Computed values

| crystal | case | theory | remark | initial-state Ga 1s binding-energy shift (relative to its element's mean in the defect-free film) [eV] | initial-state Ga 1s binding-energy shift (relative to the same atom without the defect) [eV] |
|---|---|---|---|---|---|
| InGaZnO4 (amorphous, quench rate = 270 K/ps) | Ga atom (bonded to 4 O; 3.24 Å from the defect) at an O vacancy (charge 0; the missing O was bonded to 2 In and 1 Zn; nearest metals Zn at 1.7 Å, In at 1.8 Å, In at 2.3 Å, Ga at 3.2 Å and Ga at 3.2 Å) | r2SCAN meta-GGA | not checked against measurements; a learned potential made the glass; with the core hole its sign may differ | -0.02 | -0.01 |